AgCsSe4W in #82 | HSEsol | ΔEf: -0.61 eV per atom
Ba7O12 in #139 | GW (G0W0@HSE06) | calculated bandgap: 3.96 eV
Li2AuF5 in P-1 | r2SCAN meta-GGA | V/N: 13.0 A^3/atom
KOH·4H2O in P1 | r²SCAN+rVV10 | ΔEf: -1.16 eV per atom
CsLi2As in R-3m | r²SCANh | calculated lowest direct bandgap: 1.27 eV | ρ_calc: 3.36 g/cm³ | formation energy with respect to competing phases: -15 meV per atom
K3Fe2Cl9 in C2 | r²SCAN+U+rVV10 | largest atom-resolved magnetic moment: 3.97 μ_B | μ0M: 0.00 T | energy advantage of parallel spin alignment over the best alternative arrangement: -60.3 meV per magnetic atom
BiS4Se2Y3 in #11 | HSE06 hybrid DFT | calculated bandgap: 2.53 eV
O2Sr in #15 | HSE06 hybrid DFT | calculated bandgap: 5.32 eV